1. ZnTl<sub>2</sub>SiP<sub>4</sub> [I-42m, No. 121]: r2SCAN+SOC formation energy from the elements -0.10 eV per atom
2. Ti<sub>2</sub>Pt<sub>3</sub>Ga [P4/mmm, No. 123]: MACE-MPA-0 (machine-learned potential) formation energy from the elements -0.81 eV per atom
3. Na6OTe2 [Fm-3m]: r2SCAN+D3(BJ)-ATM formation energy from the elements -1.16 eV per atom
4. Si2CN4 [Aea2]: r2SCAN+D3(BJ) (remark: doubtful: it includes the strain energy of another functional's geometry) formation energy from the elements -0.81 eV per atom
5. CdZn<sub>3</sub>S<sub>3</sub>Te [P3m1, No. 156]: PET-MAD-S 1.6 (machine-learned potential) formation energy from the elements -0.81 eV per atom
6. SrCu2S2 [P-3m1]: PET-OMAD-S (machine-learned potential) formation energy from the elements -0.98 eV per atom
7. Zn<sub>2</sub>Hf<sub>2</sub>BiSb [Imma, No. 74]: r2SCAN+D3(BJ) formation energy from the elements -0.30 eV per atom
8. Hg<sub>2</sub>Zn<sub>3</sub>S<sub>5</sub> [R3m, No. 160]: PBEsol formation energy from the elements -0.54 eV per atom
9. WGa [Cmcm, No. 63]: PET-MAD-S 1.6 (machine-learned potential) formation energy from the elements 0.19 eV per atom
10. Sc<sub>2</sub>CoPd [P4/mmm, No. 123]: optB88-vdW formation energy from the elements -0.70 eV per atom
11. TiAgCu [I4mm]: PBEsol formation energy from the elements -0.02 eV per atom
12. Ga<sub>4</sub>AlP<sub>3</sub>Sb<sub>2</sub> [R3m, No. 160]: MS1 formation energy from the elements -0.30 eV per atom
13. Y<sub>2</sub>Si<sub>2</sub>Se<sub>7</sub> [C2/m, No. 12]: LDA formation energy from the elements -0.88 eV per atom
14. Ti<sub>2</sub>NbZn [I4/mmm, No. 139]: RPA@r2SCAN formation energy from the elements -0.06 eV per atom
15. LaLuO<sub>3</sub> [P6<sub>3</sub>/mmc, No. 194]: HSE06 formation energy from the elements -3.59 eV per atom
16. W<sub>4</sub>Cu<sub>3</sub> [P6/mmm, No. 191]: LAK (remark: doubtful: it includes the strain energy of another functional's geometry) formation energy from the elements 0.38 eV per atom
17. CsO<sub>4</sub>Br [I4<sub>1</sub>/amd, No. 141]: HSE06 formation energy from the elements -0.36 eV per atom
18. Ga<sub>4</sub>Al<sub>3</sub>NSb<sub>6</sub> [R3m, No. 160]: r2SCAN formation energy from the elements -0.09 eV per atom
19. Mn<sub>2</sub>B [I4/mcm, No. 140]: SevenNet-0 (machine-learned potential) formation energy from the elements -0.44 eV per atom [measured: formation enthalpy = -91.6 kJ/mol (tetragonal, 298 K)]
20. GaAlNP [P-4m2, No. 115]: PBEsol formation energy from the elements -0.50 eV per atom
21. La<sub>5</sub>YIn<sub>2</sub>N<sub>2</sub> [I4/mmm, No. 139]: SevenNet-0 (machine-learned potential) formation energy from the elements -0.93 eV per atom
22. TaV<sub>2</sub>N [C2/m, No. 12]: MACE-MPA-0 (machine-learned potential) formation energy from the elements -0.66 eV per atom
23. TiRuIrGa [F-43m]: LDA formation energy from the elements -0.79 eV per atom
24. Ga4N2PAs [Pmm2]: LDA formation energy from the elements -0.30 eV per atom
25. Li2Ca2BrCl5 [P1]: SevenNet-0 (machine-learned potential) formation energy from the elements -2.18 eV per atom
26. hexagonal antiperovskite Ba<sub>3</sub>NSb [P6<sub>3</sub>/mmc, No. 194]: r2SCAN formation energy from the elements -1.09 eV per atom
27. Ge4TeSSe6 [No. 156]: LDA formation energy from the elements -0.14 eV per atom
28. Ag4CuGaAs [P4/mmm]: PBEsol formation energy from the elements 0.09 eV per atom
29. SrCa<sub>3</sub>Pb<sub>6</sub>Ga<sub>2</sub> [R3m, No. 160]: LDA formation energy from the elements -0.33 eV per atom
30. AgBiOSe [P4/nmm, No. 129]: LDA formation energy from the elements -0.80 eV per atom
31. Al<sub>5</sub>B<sub>2</sub>P<sub>2</sub>N<sub>5</sub> [R3m, No. 160]: r2SCAN formation energy from the elements -0.91 eV per atom
32. PdNiSn<sub>4</sub> [P4/mmm, No. 123]: mBEEF formation energy from the elements -0.36 eV per atom